| compound | symmetry | theory | ρ_calc [g/cm^3] | energy relative to competing phases [meV per atom] | cohesive energy (E_coh) [eV/atom] | total DOS at the Fermi energy [per eV per atom] |
|---|---|---|---|---|---|---|
| Nb3SeS3 | P2_1/m | r2SCAN+rVV10 | 5.46 | -3 | 5.83 | 0.42 |